{"formula": "intermetallic Ti3Zn2Ga", "sg": "P4/mmm, No. 123", "case": "+0.75% biaxial strain in the (001) plane", "xc": "r2SCAN", "volume [Å³ per atom]": 15.3}